1. low-density amorphous structure of InGaZnO$_{4}$ at 5.53 grams per cubic centimetre, O atom (bonded to 2 In, 1 Ga and 1 Zn; 3.96 Å from the defect) at interstitial H (charge -1; as a hydroxyl; nearest metals Ga at 2.4 Å, In at 2.6 Å, In at 2.7 Å, Ga at 2.7 Å and Ga at 2.9 Å): r2SCAN meta-GGA (remark: such values missed their lab check; a learned potential made the glass; metals trap two of the electrons, and in HSE06 such forms are almost never as stable as charge +1) quadrupole coupling C_Q of ¹⁷O -2.97 MHz, field-gradient asymmetry η 0.88